ordered In0.5Ga0.5S [P63mc], two-dimensional (2D) nanosheet, layer number N = 1 by r²SCAN+D3(BJ) => energy of cleavage 0.27 J/m^2
Ge2Si3C5 [Imm2], sheet, 1 layer by LDA (remark: doubtful) => energy of cleavage 0.27 J/m^2